DFT results

compound, space group, system, functional, result
tungsten molybdenum nitride (W2MoN3), No. 187, "point defect B_{N} (next to 6 W), on 1 of 12 sublattice sites", GGA-PBEsol, average DOS within approximately ±0.4 eV of the Fermi level 0.474 states/eV per atom
ordered PbS0.6Te0.4, No. 166, "(010) slab, film 6.5 angstroms in thickness", GGA-PBEsol, E_vac − E_F 4.32 eV
FeOsIn6, Pmn21, -, PET-OMat-S (machine-learned potential), isotropic shear modulus μ (Hill approximation) 45.10 GPa; Hill-averaged Young's modulus 113.0 GPa; highest Γ-point phonon frequency of the simulation cell 246.5 cm⁻¹; ΔE_mix vs. P42/mnm OsIn3 and P42/mnm FeIn3 1.058 meV per atom; Poisson's ratio (Voigt–Reuss–Hill average) 0.253; longitudinal sound velocity v_l (polycrystalline) 3.963 km/s
intermetallic TiCo2Al, No. 123, "point defect Zr_{Ti}, on 1 of 8 sublattice sites", r²SCAN, energy of substitution 0.70 eV